First-principles data

According to HSE, Ge substituting for In in wolframite-type InVO4 (P2/c) (1 in 4) has a substitution energy of 0.07 eV.
At the r²SCAN level, bismuth-site antimony in Bi1 C1 Sc2 Y1 (P2/m) (sublattice concentration 1/6) shows a substitution energy of -0.58 eV.
At the GGA-PBEsol level, iron-site aluminum in B4 Co2 Fe1 Ni1 (Pm) (sublattice concentration 1/4) shows a substitution energy of 1.62 eV.
At the WC level, gallium-site germanium in Ga1 Pt2 Ti1 (Pmmn) (sublattice concentration 1/8) (remark: doubtful: it includes the strain energy of another functional's geometry) shows a substitution energy of 0.55 eV.
At the r²SCAN level, zinc-site silver (next to 3 In and 6 Sc) in In1 Sc1 Zn1 (P31m) (sublattice concentration 1/9) shows a substitution energy of 0.09 eV.
According to r²SCAN, copper-site gallium in Cu1 O3 Sr2 (Immm) (sublattice concentration 1/5) has a substitution energy of -1.10 eV.
According to GGA-PBEsol, fluorine-site oxygen (site 1 of 2) in post-perovskite NaCoF3 (sublattice concentration 1/18) (remark: doubtful) has a substitution energy of 1.19 eV.
At the optB86b-vdW level, palladium-site gold in Ni1 Pd2 Zn1 (Fm-3m) (sublattice concentration 1/16) (remark: doubtful: it includes the strain energy of another functional's geometry) shows a substitution energy of 0.26 eV.